DFT results

orthorhombic vanadium titanium rhenium sulfide (V₂TiReS₈) in Pmm2, orthorhombic (Pmm2 ordering, 0% unlike pairs) was studied in r2SCAN (remark: doubtful: it includes the strain energy of another functional's geometry), where its relative energy taking the Pmm2 atomic ordering with 57% unlike-species pairs as zero equals -1.993 meV/atom.